First-principles data

rVV10 run on triclinic C22H24Se4 (space group P-1, #2) (remark: doubtful: the cell isn't fully relaxed) finished: minimum optical phonon frequency ω_min at the Γ point (imaginary modes negative) = -27.31 cm^-1